GLLB-SC run on TiHfSr₂O₆ (P4/mmm, no. 123), uniaxial strain ε = +1% along [100] finished: average electron effective mass = 0.94 mₑ
DFT (PBE) run on SiGe (Cm, no. 8), uniaxial strain ε = -0.8% along [010] finished: volume per atom = 22.0 Å³/atom
RPBE run on NbHfCN (R3m, no. 160), -1.5% axial strain along [0001] at fixed cross-section finished: density of states within about 0.2 eV of the Fermi energy = 0.341 states/eV per atom, mean carrier speed at the Fermi energy = 6.513 10⁵ m/s, E_strained − E_unstrained = 3.923 meV/atom, uniaxial stress σ (positive in tension) = -7.105 GPa
DFT (PBE) run on Zn₂STe (P3m1, no. 156), P3m1-ordered, unlike-pair fraction 38% finished: total energy with respect to the P3m1 configuration with 25% unlike-atom pairs = 2.400 meV/atom
SCAN run on Mo₂WTa₂ (Fmmm, no. 69), uniaxial strain ε = +1.6% along [001] finished: density of states within about 0.2 eV of the Fermi energy = 0.526 states/eV per atom
DFT (PBE) run on Pb₃Pd₂ (P3̄m1, no. 164) finished: density of states within about 0.2 eV of the Fermi energy = 0.446 states/eV per atom
DFT (PBEsol) run on AlGa₂ScO₆ (R3̄, no. 148), R3̄-ordered, unlike-pair fraction 100% finished: average electron effective mass = 0.34 mₑ
DFT (PBE) run on AgCuK₄P₂ (C2/m, no. 12), ε_biax = +1.5% in the (100) plane, all other strains zero finished: directional harmonic mean hole mass ⟨1/mh*⟩⁻¹ = 1.816 mₑ
DFT (PBE) run on zinc-blende GaN, +3% axial strain along [111] at fixed cross-section finished: lowest q = 0 optical phonon frequency ν_opt (minus sign if imaginary) = 472.4 1/cm
r2SCAN meta-GGA run on TaNbCN (Pm), +3% uniaxial strain along [100] finished: maximum first-shell bond length around nitrogen = 2.195 angstrom, average transverse strain = -1.069 %
WC run on A15 HgTi₃ (Pm3̄n, no. 223) (remark: doubtful: the average over energy may be far from the value at the Fermi level itself, and can even change the other way) finished: density of states within about 0.2 eV of the Fermi energy = 0.895 states/eV per atom
DFT (PBE) run on Cd₂PbF₆ (I4/mmm, no. 139) finished: volume per atom = 14.9 Å³/atom